Computed values

- Hf3Zr3Mo4N6S8Br4F2 (space group P1, no. 1): r2SCAN formation energy per atom -1.7 eV atom⁻¹